DFT results

formula; space group; case; theory; remark; result
KInF3; R-3, #148; -; PBEsol; -; lowest zone-center optical phonon frequency (negative if imaginary) 60.47 cm⁻¹
C6H3Cl2NO2; P21/m, #11; external pressure of 4 GPa; rVV10; -; lowest zone-center optical phonon frequency (negative if imaginary) 33.21 cm⁻¹
LaTi2FeO6; R3; -; PET-OMat-S (machine-learned potential); -; lowest zone-center optical phonon frequency (negative if imaginary) 93.10 cm⁻¹
double perovskite Ba2CdWO6; -; external pressure of 3 GPa; PBEsol; -; "lowest zone-center optical phonon frequency (negative if imaginary) -111.6 cm⁻¹; mean electronic dielectric constant ε∞ 4.862; direction-averaged n(0) 2.205; double refraction (ne − no) 0.000"
CO2; P42/mnm, #136; external pressure of 4 GPa; rVV10; -; lowest zone-center optical phonon frequency (negative if imaginary) 144.3 cm⁻¹
Mg2Cu2BiSb; P-4m2, #115; -; SevenNet-0 (machine-learned potential); -; lowest zone-center optical phonon frequency (negative if imaginary) 41.83 cm⁻¹
MnCo3Ga4; P4/mmm, #123; -; PET-OMat-S (machine-learned potential); -; lowest zone-center optical phonon frequency (negative if imaginary) 79.52 cm⁻¹
Fe3RhSi4; R3, #146; -; PBEsol; -; lowest zone-center optical phonon frequency (negative if imaginary) 175.7 cm⁻¹
Mo4AlGeC2; P-6m2, #187; -; PBEsol; -; lowest zone-center optical phonon frequency (negative if imaginary) 76.55 cm⁻¹
WTiS4; P-6m2, #187; -; GFN1-xTB (tight binding); doubtful: it relaxed to a cell whose proportions differ from the given one's by over 8%; lowest zone-center optical phonon frequency (negative if imaginary) 18.91 cm⁻¹
NaCu2LaSb2; P-3m1, #164; -; PET-OMAD-S (machine-learned potential); -; lowest zone-center optical phonon frequency (negative if imaginary) 41.73 cm⁻¹
Sn4SSe2Te; I-4m2, #119; -; PET-MAD-S 1.6 (machine-learned potential); -; lowest zone-center optical phonon frequency (negative if imaginary) -119.2 cm⁻¹
Bi6O8Te; R-3; -; MACE-MPA-0 (machine-learned potential); -; lowest zone-center optical phonon frequency (negative if imaginary) -32.65 cm⁻¹
RbBrF2; R-3m, #166; -; SevenNet-l3i5 (machine-learned potential); doubtful: it relaxed to a cell whose proportions differ from the given one's by over 8%; lowest zone-center optical phonon frequency (negative if imaginary) 56.13 cm⁻¹
Pb2MgZnTe4; Pm, #6; -; PET-MAD-S 1.6 (machine-learned potential); -; lowest zone-center optical phonon frequency (negative if imaginary) 21.02 cm⁻¹
Ti2SnN; P63/mmc, #194; -; PET-MAD-S 1.6 (machine-learned potential); -; lowest zone-center optical phonon frequency (negative if imaginary) 59.08 cm⁻¹